Calculated properties

## ZrEuF7 (space group P2_1)
r2SCAN meta-GGA results
average volume of europium atoms by Bader partitioning: 14.3 Å³
average volume of zirconium atoms by Bader partitioning: 9.9 Å³
average volume of fluorine atoms by Bader partitioning: 16.0 Å³

## Mg2As (space group I4/mmm)
r2SCAN meta-GGA results
remark: metallic, and in good metals electrons carry most of the heat
B/G ratio: 1.66
compressional wave velocity: 5.60 km s⁻¹
transverse speed of sound: 3.24 km s⁻¹
average speed of sound: 3.60 km s⁻¹
Debye temperature θD: 397 K
minimal lattice thermal conductivity (k_min): 0.93 W/m-K

## manganese(II) perrhenate (space group C2/m)
r²SCAN+U+rVV10 results
Weiss temperature: -22 K

## LaCmO2Cl2 (space group P4mm)
r2SCAN meta-GGA results
in-plane electron effective mass m*ab: 0.94 m_e
electron effective mass along the c axis: 1.7 m_e

## IrTi2 (space group I4/mmm)
r2SCAN meta-GGA results
closest Ti–Ir contact distance: 2.68 Å

## Bi4Hf (space group P4/mcc)
r²SCAN+rVV10 results
intensity reflection coefficient at 450 nm: 57 %
intensity reflection coefficient at 550 nm: 58 %
intensity reflection coefficient at 633 nm: 61 %
intensity reflection coefficient at 650 nm: 62 %

## SnPdSb (space group F-43m)
r2SCAN meta-GGA results
interband part of Im ε(ω) at a photon energy of 0.5 eV: 29
interband part of Im ε(ω) at a photon energy of 0.75 eV: 16
interband part of Im ε(ω) at a photon energy of 1 eV: 5.4
interband part of Im ε(ω) at a photon energy of 1.25 eV: 17
interband part of Im ε(ω) at a photon energy of 1.5 eV: 32
interband part of Im ε(ω) at a photon energy of 2 eV: 29

## PuCsSiS4 (space group P-1)
r²SCAN+rVV10 results
5p orbital population per Cs atom (occupied states): 6.0
cesium 5p band centre (filled states only, valence band top at zero): -8.45 eV
6d orbital population per Pu atom (occupied states): 1.9
5f orbital population per Pu atom (occupied states): 5.3
plutonium 5f band centre (filled states only, valence band top at zero): -0.63 eV
3p orbital population per Si atom (occupied states): 2.2

## PtCo2 (space group Cm)
r2SCAN meta-GGA results
average partial charge on cobalt by Bader partitioning: 0.31 e
average partial charge on platinum by Bader partitioning: -0.62 e

## Ce2SbON (space group I-4m2)
r2SCAN meta-GGA results
pressure coefficient of the band gap dE_g/dP: 13.7 meV/GPa
calculated band-gap deformation potential dE_g/d ln V: -1.08 eV
calculated direct band gap deformation potential ∂Eg,dir/∂ln V: -1.08 eV
incompressibility K: 79.2 GPa

## Ca8Mg2Rh (space group C2/m)
r2SCAN meta-GGA results
real part of the dielectric function at 633 nm: -7.4
imaginary part of the dielectric constant at a wavelength of 633 nm: 6.8

## Mn2CsBr6 (space group C2/m)
r²SCAN+U+rVV10 shifted to the HSE06 gap results
index of refraction at 589 nm approximately perpendicular to the bc-plane: 1.66
refractive index n for 589 nm light polarised at 9° to the c axis: 1.85
real part of the refractive index for E ∥ b at 589 nm: 2.34

## Sn3Pt4CaSr2 (space group P-4m2)
r2SCAN meta-GGA results
hyperbolic window width: 0.00 eV
mean interband ε″ (800–2500 nm): 34

## ThK4O4 (space group C2/m)
HSE06 hybrid DFT results
calculated direct band gap: 2.74 eV
calculated fundamental gap including spin–orbit effects: 2.47 eV
calculated minimum vertical band gap in the presence of SOC: 2.63 eV

## TlScVCl6 (space group P-31c)
r²SCAN+U+rVV10 results
effective mass of electrons: 5.90 m_e

## Sn2InPd7 (space group I4/mmm)
r2SCAN meta-GGA results
remark: metallic, and in good metals electrons carry most of the heat
B/G ratio: 3.96
compressional wave velocity: 4.27 km s⁻¹
transverse speed of sound: 1.86 km s⁻¹
average speed of sound: 2.10 km s⁻¹
Debye temperature θD: 239 K
minimal lattice thermal conductivity (k_min): 0.65 W/m-K

## Ruddlesden–Popper Cd2K3F7 (space group I4/mmm)
r2SCAN meta-GGA results
principal EFG component Vzz at the Cd site: -2.12 ×10²¹ V/m²
ηQ(Cd): 0.00

## AuKRbSb (space group Ama2)
r²SCAN+rVV10 results
valence-band separation Ev1 − Ev2: 0.53 eV

## Sr8Rh3TiO16 (space group I-42m)
HSE06 hybrid DFT results
calculated band gap Eg: 1.12 eV

## C10H10CdCl2N2 (space group P2_1/c)
r²SCAN+rVV10 results
closest H–C contact distance: 1.08 Å
closest N–C contact distance: 1.34 Å
closest N–Cd contact distance: 2.34 Å
closest H–Cl contact distance: 2.64 Å

## Ba3PI2 (space group C2/m)
r²SCAN+rVV10 results
barium 5d density of states at the Fermi energy per eV per barium atom: 0.73
phosphorus 3p density of states at the Fermi energy per eV per phosphorus atom: 0.058
iodine 5p density of states at the Fermi energy per eV per iodine atom: 0.031

## BiHfSc (space group I4/mmm)
r2SCAN meta-GGA results
Hf–Hf nearest-neighbor distance: 2.98 Å
closest Sc–Bi contact distance: 3.02 Å

## Co5RuAl6 (space group Cmmm)
r2SCAN meta-GGA results
(ρλ)_max (worst transport axis): 26.0 ×10⁻¹⁶ Ω m²

## Li3Fe3O8 (space group C2/m)
r²SCAN+U results
Nv at 300 K: 4.1e+19 cm⁻³
separation of the two highest valence bands in the VBM spin channel: 0.20 eV
energy separation between the spin-up and spin-down valence-band maxima: 0.57 eV

## La2ScGe2 (space group Immm)
r2SCAN meta-GGA results
closest Sc–Ge contact distance: 2.79 Å
closest La–Ge contact distance: 3.24 Å

## Rh3FeHf4 (space group P4/mmm)
r2SCAN meta-GGA results
normalized volume derivative of the magnetic moment, (V/M)(dM/dV): 2.39
incompressibility K: 172 GPa

## PtMg2Sr2 (space group C2/c)
r2SCAN meta-GGA results
strontium 4d density of states at the Fermi energy per eV per strontium atom: 0.80
platinum 5d density of states at the Fermi energy per eV per platinum atom: 0.16

## C8H12Cl4N4S2Zn (space group P-1)
r²SCAN+rVV10 results
average partial charge on zinc by Bader partitioning: 1.16 e
average partial charge on carbon by Bader partitioning: 0.35 e
average partial charge on nitrogen by Bader partitioning: -1.31 e
average partial charge on hydrogen by Bader partitioning: 0.28 e
average partial charge on sulfur by Bader partitioning: 0.40 e
average partial charge on chlorine by Bader partitioning: -0.69 e

## NaCl-type neptunium monotelluride, 237Np Mössbauer spectrum
r²SCAN+rVV10 results
Np IS vs. NpAl2: 31 mm/s

## HgCu2F4 (space group C2/c)
r2SCAN meta-GGA results
μ0M: 0.19 T
spin polarisation P(EF): -89 %

## RuNiSbO6 (space group P-31c)
r²SCAN+U results
average volume of nickel atoms by Bader partitioning: 9.4 Å³
average volume of ruthenium atoms by Bader partitioning: 9.8 Å³
average volume of antimony atoms by Bader partitioning: 9.0 Å³
average volume of oxygen atoms by Bader partitioning: 11.9 Å³

## PuRbCsBr6 (space group P-31c)
HSE06 hybrid DFT results
calculated direct band gap: 2.20 eV